Computed values

Formula  Space group  Method  Voltage window width ΔV (vs. Na) [V]
sodium hafnium sulfide Na₂HfS₃  C2/c, no. 15  r2SCANh  2.10